DFT results

r2SCAN+U+rVV10 gives MnSn2I6 (P-31m) a one-dimensional r.m.s. amplitude of vibration of manganese atoms at 298 K of 0.165 Å, a one-dimensional r.m.s. amplitude of vibration of tin atoms at 298 K of 0.163 Å and a one-dimensional r.m.s. amplitude of vibration of iodine atoms at 298 K of 0.163 Å.